the study of a defect (r²SCAN, against HSE06's band edges) predicts that N_O in spinel MgRh2O4 (Fd-3m, no. 227) has a defect formation energy E_f (E_F at midgap, most favorable chemical potentials) of 2.52 eV.
the study of a defect (r²SCAN, against HSE06's band edges) gives N_S in NiAs-type MgS a defect formation energy E_f (E_F at midgap, most favorable chemical potentials) of 1.18 eV.
the study of a defect (r²SCAN+rVV10, against HSE06's band edges) gives H_i in LiBe2InTe4 (I-42m, no. 121) a defect formation energy E_f (E_F at midgap, most favorable chemical potentials) of 1.80 eV.
the study of a defect (r²SCAN, against HSE06's band edges) gives interstitial H in stannite Cu2ZnGeS4 (I-42m) a defect formation energy E_f (E_F at midgap, most favorable chemical potentials) of 1.86 eV.
the study of a defect (r²SCAN, against HSE06's band edges) gives Hg on Ag's site in Ag4Hg4V3O12(AsO4) (C2) a defect formation energy E_f (E_F at midgap, most favorable chemical potentials) of 0.43 eV.
the study of a defect (r²SCAN, against HSE06's band edges) gives H_i in tetragonal AgO a defect formation energy E_f (E_F at midgap, most favorable chemical potentials) of 0.44 eV.
the study of a defect (r²SCAN, against HSE06's band edges, with one trapped carrier's self-interaction removed) gives F_i in ZnInAlO4 (Cmcm, no. 63) a defect formation energy E_f (E_F at midgap, most favorable chemical potentials) of 2.69 eV and a fluorine interstitial defect formation energy relative to the pure element, with the Fermi level at midgap of -0.18 eV.
the study of a defect (r²SCAN, against HSE06's band edges, with one trapped carrier's self-interaction removed) predicts that H_i in ilmenite-type MgGeO3 has a defect formation energy E_f (E_F at midgap, most favorable chemical potentials) of 0.95 eV.
the study of a defect (r²SCAN, against HSE06's band edges) predicts that interstitial Ru in ThMo2O8 (P21/c) has a defect formation energy E_f (E_F at midgap, most favorable chemical potentials) of 1.45 eV and a ruthenium interstitial defect formation energy relative to the pure element, with the Fermi level at midgap of 1.45 eV.
the study of a defect (r²SCAN, against HSE06's band edges) gives Mg on In's site in LaInN2 (Pna21) a defect formation energy E_f (E_F at midgap, most favorable chemical potentials) of 1.00 eV.
the study of a defect (r²SCAN+rVV10, against HSE06's band edges) predicts that interstitial H in InGa4As5 (P21) has a defect formation energy E_f (E_F at midgap, most favorable chemical potentials) of 2.11 eV.
the study of a defect (r²SCAN+rVV10, against HSE06's band edges) gives N on C's site in Ba3SrC6 (P-1) a defect formation energy E_f (E_F at midgap, most favorable chemical potentials) of -0.19 eV.
the study of a defect (r²SCAN+rVV10, against HSE06's band edges) gives Cl_i in calcite-type AlBO3 a defect formation energy E_f (E_F at midgap, most favorable chemical potentials) of 10.02 eV and a chlorine interstitial defect formation energy relative to the pure element, with the Fermi level at midgap of 8.82 eV.
the study of a defect (r²SCAN+rVV10, against HSE06's band edges) predicts that H_i in GaAsSe (Pbam, no. 55) has a defect formation energy E_f (E_F at midgap, most favorable chemical potentials) of 1.43 eV.
the study of a defect (r²SCAN, against HSE06's band edges) gives Al on Ti's site in TiTa2ON4 (Cmcm) a defect formation energy E_f (E_F at midgap, most favorable chemical potentials) of 1.17 eV.
the study of a defect (r²SCAN, against HSE06's band edges, with one trapped carrier's self-interaction removed) gives Cl_i in BeAl2SiN4 (I-4, no. 82) a defect formation energy E_f (E_F at midgap, most favorable chemical potentials) of 8.49 eV and a chlorine interstitial defect formation energy relative to the pure element, with the Fermi level at midgap of 6.86 eV.